DFT results

## MnPtAl [P63/mmc, No. 194]
DFT (r2SCAN) results
incompressibility: 154 GPa